reaction Al(CH3CH(CH2)CH3)2* → Al(CH3CH(CH2)CH3)* + CH3CH(CH2)CH3* on Al-terminated Ni2Al3(10-11) / r2SCAN+rVV10//rev-vdW-DF2 (remark: this method puts whole depositions too far uphill) / reaction energy with each species adsorbed separately: -0.63 eV
adsorbate-free Si(111) (2×2) surface with adatoms and rest atoms, surface Si atom (bonded to 3 Si, and to C of the adsorbate; 1.2 Å below the adsorbate-free surface's top heavy atom) beside reacted acetic acid (inserted into a surface Si-Si bond), surface coverage 0.65 nm⁻² / r2SCAN on r2SCAN+rVV10 geometries (remark: the real surface's full reconstruction is left out; other products may be lower) / Bader charge on Si in the ground state: 0.59 e / q_Bader(Si) with the core hole (hole charge included): -0.79 e
(101) surface of α-cristobalite SiO2 with 4.9 Q³ silanols/nm², band of the bend of OH bonded to Si (mixed with the Si-O stretch of OH bonded to Si; motion of the slab's own bonds; the lower in wavenumber of 2 such; one mode per cell) at the reacting site after the step O-H* + Hf(MeCp)2Me(OMe) → O-Hf(MeCp)Me(OMe)* + MeCpH, computational cell 1.6 nm² in area / rev-vdW-DF2 (remark: such values missed their lab check in r2SCAN+rVV10; the product may have lower forms) / harmonic vibrational frequency: 965 cm-1
HfZrO4 [Pc], N on O's site next to Si on Hf's site, polar orthorhombic phase, Hf and Zr in alternate (001) planes, charge 0, spin 1/2, on the O site with 2 Hf and 1 Zr at a mean 2.11 Å, about C1 symmetry, nucleus: O with 1 Si at 1.98 Å, 2 Zr at 2.15 to 2.31 Å and 1 Hf at 2.18 Å, 2.64 Å from the atom with the most spin / PBEsol on HSE06 geometries (remark: this charge is never the stable one) / ¹⁷O Fermi contact term: -7.22 MHz / anisotropic part b of the ¹⁷O hyperfine interaction (A∥ = a_iso + 2b): -4.48 MHz / ¹⁷O quadrupole coupling constant: -1.68 MHz / net spin within the atom's Voronoi cell: 0.027 electrons
(010)-oriented β-Ga2O3 with a hydroxylated surface (terminal OH: 5.8 × 10¹⁴ cm⁻², bridging OH: 5.8 × 10¹⁴ cm⁻²), C atom (in CHO2; bonded to H and 2 O) of the adsorbed product of the step OH* + HCOOH → O2CH* + H2O, surface coverage 0.73 nm⁻² / r2SCAN ΔSCF on r2SCAN+rVV10 geometries (remark: not checked against measurements; the product may have lower forms) / C 1s CLS, initial-state component, relative to C bonded to H and 2 O in HCOOH(g): -0.01 eV
monoclinic ZrO2 [P21/c], Hf on Zr's site next to N on O's site, charge 0, spin 1/2, on the O site with 3 Zr at a mean 2.09 Å, about C1 symmetry, nucleus: N with 1 Hf at 2.11 Å and 2 Zr at 2.12 to 2.20 Å, part of the defect and with the most spin / r2SCAN on HSE06 geometries (remark: this charge is never the stable one; in a test radical the isotropic part was over 25% off the all-electron value) / ¹⁴N isotropic hyperfine coupling constant: 39.8 MHz / ¹⁴N anisotropic hyperfine constant b (A∥ = a + 2b): 35.9 MHz
EtOH adsorbed on bare WC(0001), ending in W, 1.14 intact molecules per nm² / r2SCAN+rVV10 / surface deformation energy: 0.06 eV / E(adsorbate in adsorbed geometry) − E(relaxed free adsorbate): 0.03 eV / adsorbate-surface interaction energy E_int at the adsorbed geometry: -1.16 eV / non-local van der Waals contribution to the adsorption energy: -0.28 eV
Ge(OH)3-OSiH3 + F⁻(aq) (Ge–O cleavage, SiGe oxide cluster model), plus 4 explicit H2O, etchant conc. 1 M, proceeding associatively / ωB97M-V/SMD//B3LYP-D4 (remark: this method missed its lab check) / ΔG‡(25 °C, largest rise from reactants or any earlier minimum): 58.4 kJ mol⁻¹ / log₁₀(k_TST/s⁻¹) per bond (25 °C, [etchant] = 1 M): 2.6 / per-bond log_10(k_TST/L mol⁻¹ s⁻¹) at 25 °C in the dilute limit: 3.3
elementary step CH3OH* → CH2OH* + H* at the Si/Ti-terminated (0001) surface of Ti5Si3 / optB88-vdW//rev-vdW-DF2 (remark: the same calculation in rev-vdW-DF2 missed its lab check; the program warned about an electronic state) / intrinsic activation energy of the surface step, from the adsorbed reactant: 0.75 eV / apparent activation energy relative to the gas-phase reactant: -0.35 eV
gas-phase dissociative electron attachment e⁻ + NbCl4(NHtBu) → NbCl3(NHtBu) + Cl⁻ / ωB97M-V//ωB97X-D3(BJ) (remark: not checked against measurements) / thermodynamic threshold (T = 0 K): -0.76 eV
amorphous InGaZnO_x (In/Ga/Zn molar ratio 5/1/6), Zn atom (bonded to 4 O and 1 H; to 4 O without the defect; 2.07 Å from the defect) at an O vacancy holding one H (charge -1; as H on metal; the missing O was bonded to 4 Zn; nearest metals Zn at 1.8 Å, Zn at 1.9 Å, Zn at 2.1 Å, Zn at 2.1 Å and Ga at 3.5 Å) / LAK on r2SCAN geometries (remark: such values missed their lab check; a learned potential made the glass; it may ionize in a larger cell; metals trap two of the electrons, and in HSE06 such forms are almost never as stable as charge +1) / ⁶⁷Zn NQCC (C_Q): 22.5 MHz
uncoated NiAl(110) substrate, ordered monolayer of the carboxylic acid C7H6O2 (R-COOH → RCOO* + ½ H2, R = phenyl) / optB88-vdW on rev-vdW-DF2 geometries (remark: not checked against measurements; a small difference, which magnifies errors) / reaction energy per additional molecule as coverage goes from 3.46 to 4.33 nm⁻² (negative if favourable): -2.6 eV
hydroxylated monoclinic HfO2(-111), with 2.3 terminal OH and 2.3 bridging OH per nm², surface Hf atom (bonded to 6 O, and to O of the adsorbate; 1.6 Å below the adsorbate-free surface's top heavy atom; one of 2 alike) beside the adsorbed product of the step O-Si(OEt)3* + H2O → O-Si(OH)(OEt)2* + EtOH (earlier: Si(OEt)4 binds at O-H and loses OEt as EtOH), coverage 0.76 per nm² / HSE06 ΔSCF on r2SCAN+rVV10 geometries (remark: its lab check passed, but had no case like this; its calibration, in a metal, may not carry over; the product may have lower forms; less sure for a transition metal in a compound) / Hf 4f7/2 binding energy (referenced to the vacuum level of the adsorbate-free surface, calibrated to one measured line): 21.51 eV
α-aluminium oxide [No. 167], La_Al–La_Al, charge +1, spin 1/2, about C1 symmetry, nucleus: La with 10 O at 2.11 to 3.05 Å, part of the defect, 2.64 Å from the atom with the most spin / hybrid DFT (HSE06) (remark: the isotropic part lacks core polarization) / lanthanum-139 principal hyperfine constant closest to zero: -18.5 MHz / intermediate-magnitude principal value of the HFC tensor A(¹³⁹La): -32.4 MHz / largest-magnitude principal value of the ¹³⁹La hyperfine tensor: -34.4 MHz
fluorine substituting for oxygen in amorphous indium gallium zinc oxide (In:Ga:Zn = 4:2:3), first shell of the O site before the defect is introduced: Ga at 1.85 Å, In at 2.09 and 2.14 Å / hybrid DFT (HSE06) (remark: a learned potential made the glass; not checked against measurements; one site in one model) / Fermi level, counted upwards from the conduction band minimum, at which the ion takes two electrons and parts into a neutral O vacancy and a distant ion (charge +1): 0.84 eV
diffusion of the pair of substitutional As and a vacancy on Si sites along the coincidence interface of C54 TiSi2(001) with Si-terminated 3C-SiC(111), surface meshes matched 3:7, azimuthal rotation 10.7°, epitaxial strains in SiC of 1.6% and 1%, Miller indices for a < b < c / DFT (PBEsol) (remark: the same calculation in r2SCAN missed its lab check; an idealized interface) / point-defect segregation energy from bulk TiSi2 (negative if exothermic): -1.89 eV
sixfold-coordinated site on the α-AlF3 (01-12) surface, ligand transfer F* + HBr → Br* + HF, which hands Br to a top Al atom (originally bonded to 6 F), periodic surface cell, 1.92 nm² in area / r2SCAN+rVV10 / ZPVE correction to the activation barrier from the adsorbed state: 0.06 eV / ZPE correction to ETS (referenced to separated reactants): 0.11 eV / zero-point correction to the adsorption energy before reaction: 0.05 eV / ZPE correction to the reaction energy (separated reactants → separated products): 0.04 eV
bare TiN (100) substrate, Si atom (bonded to 2 Cl, and to N and Ti of the surface) of intact adsorbed SiCl2, surface coverage 0.86 nm⁻² / r2SCAN ΔSCF on r2SCAN+rVV10 geometries (remark: not checked against measurements) / EB(Si 2p3/2) + Φ(adsorbate-free surface) − EB(Si 2p3/2 of Si bonded to 2 Cl in gas-phase SiCl2): -5.34 eV / initial-state Si 2p3/2 binding energy shift (vs. Si bound to 2 Cl in gaseous SiCl2, work function of the adsorbate-free surface added): -1.80 eV / final-state (FS) term of the Si 2p3/2 CLS (ref. Si bound to 2 Cl in SiCl2 gas, adsorbate-free surface WF added): -3.54 eV
gas-phase abstraction reaction of Si(CH3)4 with CH3 to give Si(CH2)(CH3)3 and CH4 / PBE0-D3(BJ)//ωB97X-D3(BJ) (remark: the same calculation in ωB97M-V missed its lab check on activation energies) / doublet TS enthalpy relative to isolated reactants (T = 298 K): 36.3 kJ mol⁻¹
the aqueous cleavage of the Ge-O bond of Ge(OH)3-OGe(OH)3 (a cluster model of GeO2) by HF, 6 further explicit waters, etchant at 1 mol/L, associative path / PBE0-D3(BJ)/SMD//B3LYP-D4 (remark: this method missed its lab check; the change with temperature is unreliable) / log₁₀(k_TST/s⁻¹) per bond (80 °C, [etchant] = 1 M): 8.1
amorphous InGaZnO_x (In/Ga/Zn molar ratio 2/1/3), In atom (neighbours O at 2.08, 2.19, 2.20, 2.28, 2.29 and 2.48 Å; nearest metal Zn at 3.05 Å), quenched sample no. 6, free of defects / r2SCAN ΔSCF (remark: not checked against measurements; a learned potential made the glass) / In 3d binding energy relative to the average for indium in the defect-free film: 0.26 eV
initially bare tetragonal SrTiO3(001), SrO-ended, after adsorbing 9.9 HCl per nm², removal of one surface atom as H2O(g), 1.21 nm² cell / r2SCAN+rVV10 (remark: not checked against measurements; a rebuilt layer, which a real surface needn't reach; an upper bound) / removal energy at the easiest site found, with any ligands taken from the surface: 1.45 eV
amorphous InGaZnO_x (In/Ga/Zn molar ratio 5/1/3), O atom (bonded to 2 In and 2 Zn; 3.18 Å from the defect) at an O vacancy (charge +2; the missing O was bonded to 2 In and 2 Zn; nearest metals Zn at 2.4 Å, In at 2.6 Å, Zn at 2.6 Å, In at 2.7 Å and In at 3.3 Å) / HSE06 on r2SCAN geometries (remark: such values missed their lab check; a learned potential made the glass; includes a lasting rearrangement of the glass) / ¹⁷O quadrupolar coupling constant C_Q: -2.35 MHz
non-crystalline InGaZnO4 formed by cooling at 270 kelvin per picosecond, 12 non-hydroxyl O atoms (those within 4 Å of the defect) at interstitial H (charge +1; as a hydroxyl; nearest metals Zn at 2.3 Å, Zn at 2.5 Å, Ga at 2.7 Å, Ga at 3.0 Å and In at 3.0 Å) / DFT (r2SCAN) (remark: not checked against measurements; a learned potential made the glass; without the cell's charged background, about 0.2 eV higher per unit of positive charge) / mean initial-state O 1s core-level shift (CLS) in binding energy vs. the same atoms without the defect: 0.16 eV
transition state 2 in the aqueous-phase scission of the Si-Si bond of Si(OH)3-SiH(SiH3)2, a cluster model of Si, by HF, 3 further explicit waters, etchant at 1 mol/L, associative path; at this point: Si-Si breaks / B3LYP-D4/C-PCM / Si(central)–Si(leaving) bond length: 3.106 angstrom / abs(ν_imag): 105 cm-1
(0001)-oriented beta-Si3N4 with surface concentrations of 6.0 NH2/nm2 and 6.0 NH/nm2, reaction N-InMe2* + N2H4 → N-InMe(NHNH2)* + CH4 (co-reactant's ligand exchange; following N-H* + InMe3 → N-InMe2* + CH4; the grafted In is bonded to one N and two NH2 of the surface), simulation box cross-sectional area: 1.50 nm2 / r2SCAN+rVV10 / TS bond length of the new H-C bond: 1.62 angstrom / TS bond length of the new In-N bond: 2.33 angstrom / saddle-point distance R(N···H) of the bond broken in the reaction: 1.16 angstrom / saddle-point distance R(In···C) of the bond broken in the reaction: 3.00 angstrom / saddle-point imaginary-mode frequency (lower bound): 495 cm-1
wurtzite AlN with 16.7% Zn and 16.7% Ti on the cation sublattice, (0001) layer under equibiaxial strain of 0%, one Al32Zn8Ti8N48 special quasi-random cell, domain-wall-free polarity inversion through the h-BN-like layered structure / DFT (r2SCAN) (remark: the same calculation in r2SCAN+rVV10 missed its lab check; real films switch at far lower fields) / ideal coercive field from the steepest point of the switching energy profile, forward: 29.0 MV/cm / intrinsic Ec from the steepest slope of the path (backward): 28.1 MV/cm
gas-phase dissociation ScCl2(OSiMe3) → ScCl(OSiMe3) + Cl / B2GP-PLYP-D3(BJ)//ωB97X-D3(BJ) (remark: not checked against measurements) / BDE at 0 K: 5.28 eV
HfB2 (hafnium diboride) [No. 191], silver diffusing interstitially / DFT (r2SCAN) (remark: not checked against measurements; may not be converged with the cell's size; a lower path may be missing) / formation energy of the highest transition state for Ag migration, referenced to bulk Ag: 14.80 eV
pristine tungsten (100) surface, one impact of a neutral 15 eV He atom, incidence ⊥ surface, top-layer W 1.18 Å off the incident axis, another W 1.37 Å off it at depth 1.5 Å, slab T = 0 K, depth from the top host atom (+ below, − above) / r2SCAN molecular dynamics (remark: one trajectory, not a mean) / projectile kinetic energy at 436.4 fs: 0.08 eV
SiMe3Cl adsorbed on InP(100)-(2×2), ending in P dimers with one H each, 0.72 intact molecules per nm² / r2SCAN+rVV10 / minimum non-bonding separation of adsorbate Cl from surface In: 3.48 angstrom / largest change in d(Si–Cl) from the free to the adsorbed molecule: 0.026 angstrom
gas-phase dissociative ionization e⁻ + NiF(iPr-amd) → Ni(iPr-amd) + F⁺ + 2 e⁻, iPr-amd: N,N'-diisopropylacetamidinato / B2GP-PLYP-D3(BJ)//ωB97X-D3(BJ) (remark: not checked against measurements) / thermodynamic threshold (T = 0 K): 21.94 eV